* W2Mo5 [C2/m]: r2SCAN resistivity times mean free path along worst axis 8.08 ×10⁻¹⁶ Ω m²
* Tl3Cd2Cl7 [Pbam]: r²SCAN+rVV10 volume 28 Å³ per atom
* AgSb5O13 [Cmcm]: r2SCAN electrons per atom (filled shells, Ag 4d) 9.9, band centre from the valence band top (filled shells, Ag 4d) -0.51 eV, electrons per atom (filled shells, Sb 5s) 0.7, band centre from the valence band top (filled shells, Sb 5s) -9.13 eV, electrons per atom (filled shells, Sb 5p) 1.1, band centre from the valence band top (filled shells, Sb 5p) -5.62 eV
* HfTiRh4Zn2 [P4/mmm]: r2SCAN field gradient Vzz (Hf) 0.50 ×10²¹ V/m², field gradient's asymmetry (Hf) 0.00, quadrupole coupling size (Hf) 40.7 MHz, highest NQR line (Hf) 8.73 MHz, field gradient Vzz (Ti) -0.10 ×10²¹ V/m², field gradient's asymmetry (Ti) 0.00